[r2SCAN meta-GGA] Ba₃LaMn₂O₈ (space group Amm2): E_f = -2.83 eV atom⁻¹